Calculated properties

## gas-phase reaction VCl4 + NH3 → VCl3(NH2) + HCl
transition-state theory on PBE0-D3(BJ) results
remark: not checked against measurements; the barrier from the reactants' complex may be much higher
log10 of the rate per molecule in s⁻¹ under 100 Pa of the co-reactant (200 °C): -3.6
log10 of the rate per molecule in s⁻¹ under 100 Pa of the co-reactant (300 °C): -2.4
log10 of the rate per molecule in s⁻¹ under 100 Pa of the co-reactant (400 °C): -1.6

## gas-phase reaction PtCp2 + H2O → PtCp(OH) + CpH
transition-state theory on CCSD(T)//PBE0-D3(BJ) results
remark: not checked against measurements; the saddle lies below the separated products; the barrier from the reactants' complex may be much higher
log10 of the rate per molecule in s⁻¹ under 100 Pa of the co-reactant (200 °C): -5.4
log10 of the rate per molecule in s⁻¹ under 100 Pa of the co-reactant (300 °C): -4.1
log10 of the rate per molecule in s⁻¹ under 100 Pa of the co-reactant (400 °C): -3.1